Simulation summary

Within AM05, monoclinic Ge2BiSbTe2Se3 in Cm (remark: doubtful: it includes the strain energy of another functional's geometry) is found to have a mixing energy relative to Ge2BiSbTe5 and Ge2BiSbSe5 in the Cm structure of -1.183 meV atom⁻¹.
monoclinic Ge2BiSbTeSe4 in Cm was studied in HSEsol (remark: doubtful: it includes the strain energy of another functional's geometry), where its mixing energy relative to Ge2BiSbTe5 and Ge2BiSbSe5 in the Cm structure equals 14.48 meV atom⁻¹.